Simulation summary

Crystal	Space group	Functional	Result
orthorhombic bismuth oxysulphide	Pnnm, no. 58	r²SCAN	V/N 18.1 Å³ per atom
MgMnGe	P4/nmm	r²SCAN	E<sub>form</sub> -0.30 eV/atom
tetragonal InIrS<sub>3</sub>	I4<sub>1</sub>/amd, no. 141	r2SCAN+rVV10	E<sub>form</sub> -0.62 eV/atom
monoclinic Si<sub>2</sub>(CN<sub>2</sub>)N<sub>2</sub>	Cc, no. 9	r2SCAN+rVV10	E<sub>form</sub> -0.81 eV/atom